Computed values

Compound  Space group  Method  Result
triclinic VSe₂F₅  P1̄  r²SCAN+U+rVV10 shifted to the HSE06 gap  refractive index at long wavelengths 3.32; electronic permittivity 11.0; birefringence at long wavelengths 3.162; birefringence at 589 nm 2.323; onset of direct absorption at 1 per μm 1.00 eV; computed onset above band gap 0.14 eV
cubic EuIrAgH₆  F4̄3m  r²SCAN shifted to the HSE06 gap  refractive index at long wavelengths 2.44; electronic permittivity 5.96; refractive index at 589 nm 2.46; onset of direct absorption at 1 per μm 1.74 eV; computed onset above band gap 0.01 eV; onset of direct absorption at 10 per μm 1.77 eV
BaAtF  P4/nmm  r²SCAN shifted to the HSE06 gap+SOC  refractive index at long wavelengths 2.03; electronic permittivity 4.11; refractive index at 589 nm 2.10; birefringence at long wavelengths 0.026; birefringence at 589 nm 0.029; Abbe number 19
triclinic C₂₈H₃₄N₈O₄Se₂  P1̄  r²SCAN+rVV10 shifted to the HSE06 gap  refractive index at long wavelengths 1.87; electronic permittivity 3.51; refractive index at 589 nm 1.95; birefringence at long wavelengths 0.521; birefringence at 589 nm 0.619; Abbe number 12